crystal & symmetry & case & method & remark & ΔE_f [eV] \\
\hline
Ta4NbV3C4 & P3m1 & neutral Ta vacancy (site 3 of 4), 48-atom cell, from the pure elements & r2SCAN+SOC & - & 5.17 \\
Ga₃AlN₃As & #6 & neutral Asᵢ center, 32-atom simulation cell, with respect to the elemental phases & DFT-PBEsol & - & 3.58 \\
BaLa₄ & #139 & neutral V_La center (next to 4 Ba and 8 La), 25-atom host supercell, La-rich regime & DFT-HSE06 & doubtful: it includes the strain energy of another functional's geometry & 1.38 \\
ordered Sn₀.₄Si₀.₁Ge₀.₅ & #8 & neutral Si_Sn center (site 2 of 4), 30-atom simulation cell, with respect to the elemental phases & optPBE-vdW & doubtful: it includes the strain energy of another functional's geometry & -0.10 \\
Sr₂Cu₄ZnSi₃ & #115 & neutral V_Si center (5-fold site), 30-atom simulation cell, with respect to the elemental phases & SevenNet-l3i5 (machine-learned potential) & - & 1.31 \\
La₈SiSb₅ & #82 & neutral V_La center (3-fold site), 28-atom simulation cell, with respect to the elemental phases & DFT-PBEsol & - & 2.28 \\
Sc3PdO & Cmcm & neutral Sc vacancy (15-fold site), 30-atom cell, from the pure elements & DFT-r2SCAN & - & 2.19 \\
Ba2Pd6BAs & C2/m & neutral Pd vacancy, 30-atom cell, from the pure elements & DFT-PBEsol & - & 0.98 \\